HSE06 hybrid DFT predicts that Nb4AsP3 (Pmm2) (-4.5% biaxial strain in the (001) plane, other dimensions held) has a lowest optical-branch frequency at the BZ center (negative for an imaginary mode) of 85.16 cm^-1. GGA-PBEsol predicts that Na2Pt3Te4 (Fmmm, no. 69) (remark: without LO-TO splitting) has a highest Γ-point phonon frequency of 211 cm^-1. HSE06 hybrid DFT predicts that MgPd2Ga (P63/mmc, no. 194) has a theoretical band gap of 0.00 eV. r2SCAN meta-GGA predicts that ZnSc2SeS3 (Cm, no. 8) (cell parameters taken from ZnGa2SeS3) has a theoretical band gap of 2.09 eV. Measurements on AgAlTe2 (I-42d) find a = 6.3, c = 11.84 Å (chalcopyrite, 298 K). r2SCAN meta-GGA gives chalcopyrite silver aluminum ditelluride a density of 5.269 g/cc, an average nearest-neighbour interatomic distance of 2.676 Å, an a-axis lattice constant of 6.375 Å, a c-axis lattice parameter of 12.10 Å and a mean Ag-site bond distance (CN = 4) of 2.799 Å. r2SCAN meta-GGA gives hexagonal delafossite ScCuO2 (uniaxially strained by -2% along [0001]) (remark: without LO-TO splitting) a highest Γ-point phonon frequency of 776 cm^-1. PET-OMat-S (machine-learned potential) predicts that AuSnSb (F-43m, no. 216) has a lowest optical-branch frequency at the BZ center (negative for an imaginary mode) of 78.09 cm^-1. r2SCAN meta-GGA gives V2SiMoC4 (P3m1, no. 156) (-1% (0001) biaxial strain) (remark: without LO-TO splitting) a highest Γ-point phonon frequency of 762 cm^-1. r2SCAN meta-GGA gives InAlP2 (Pmm2) an average volume per atom of 23.0 Å³/atom. HSE06 hybrid DFT gives CaB2S4 (Cccm) a formation energy from the elements of -1.02 eV/atom. GGA-PBEsol gives ZnCuAl (Ama2) (on the lattice of AuCuAl) an intrinsic resistivity at 300 K of 14.6 micro-ohm cm. GGA-PBEsol gives CaScCu2Sn2 (P-3m1, no. 164) a density of electronic states g(E) within roughly 0.2 eV on either side of the Fermi level of 0.449 states/eV per atom, a Hill shear modulus of 40.47 GPa, a Hill-averaged Young's modulus of 100.9 GPa, an elastic tensor component C11 of 162.5 GPa, an elastic tensor component C12 of 54.32 GPa and an elastic tensor component C13 of 34.12 GPa. When Mg3Nd (Fm-3m) is measured, the ordered moment is 1.3 μB (DO3, for Nd, 2 K, neutron diffraction). SOGGA predicts that beta1-Mg3Nd has a density of electronic states g(E) within roughly 0.2 eV on either side of the Fermi level of 2.464 states/eV per atom, a mean magnitude of the group velocity on the Fermi surface of 1.033 10⁵ m/s, an electron spin polarization in an energy window around EF of 82.78 % and a max. atomic spin moment ms of 3.184 μB. GGA-PBEsol predicts that V3Mo5 (P4/mmm, no. 123) (-0.5% (001) biaxial strain) has a density of electronic states g(E) within roughly 0.2 eV on either side of the Fermi level of 0.560 states/eV per atom, a strain-induced change in total energy of 1.041 meV per atom and a mean biaxial stress (tension positive) of -2.500 GPa. DFT-LDA gives Cd4ZnSTe4 (R3m, no. 160) (-0.5% (11-20) biaxial strain) an average volume per atom of 30.2 Å³/atom. GGA-PBEsol gives ordered Si0.5Ge0.5 (P21, no. 4) (uniaxially strained by -3% along [100]) a static relative permittivity of 29.4. PET-MAD-S 1.6 (machine-learned potential) predicts that LiMgPtAs (F-43m, no. 216) (cell parameters taken from LiMgPtSb) (remark: without LO-TO splitting) has a highest Γ-point phonon frequency of 297 cm^-1. revTPSS predicts that In2AlGaP2Sb2 (Cm, no. 8) (-1.6% (010) biaxial strain) has a theoretical band gap of 0.67 eV. PET-OMAD-S (machine-learned potential) gives In2Ga4AsP3Sb2 (C2, no. 5) a formation energy from the elements of -0.20 eV/atom. DFT-LDA gives In2Ga2P3As (P3m1, no. 156) an average volume per atom of 22.9 Å³/atom. Experiment gives unstrained ZnTiO3 (R-3) a band gap of 3.1 eV. GGA-PBEsol gives LiNbO3-type zinc metatitanate (R3c, no. 161) (under biaxial strain of +3% in the (0001) plane, other dimensions fixed) a theoretical smallest valence-to-conduction band gap at the same k-point of 3.043 eV. GGA-PBEsol predicts that Ba3Se2Te (P-3m1) has a compression modulus of 37 GPa. GGA-PBEsol gives LaCu2Ga (R-3m, no. 166) (remark: without LO-TO splitting) a highest Γ-point phonon frequency of 226 cm^-1. HSEsol gives Ge2Si (P3m1) (-2.25% biaxial strain in the (0001) plane, other dimensions held) a theoretical smallest valence-to-conduction band gap at the same k-point of 1.749 eV.